Computed values

Within GGA-PBEsol, the (100) surface of tetragonal Ta$_5$Mo$_4$ (I4/mmm, #139) (4.8 Å film) is found to have a work function Φ of 3.76 eV.